{"formula": "CoNiRu2Si4Sr4", "sg": "I-42m", "xc": "GGA-PBEsol", "volume [Å^3/atom]": 22.9}